Calculated properties

Calculations on the Al–In complex (AlSi–InSi) in diamond cubic Si (spin state with total moment 0 μB for defect charge 0 and 1 μB for defect charge -1) with HISS + one-dimensional multiphonon theory with HSE06 coupling (remark: from an extrapolated curve; such values missed their lab check badly, and real capture can be far faster) yield a direct nonradiative multiphonon electron capture cross section at room temperature, initial charge state 0 of 2.1e-17 cm².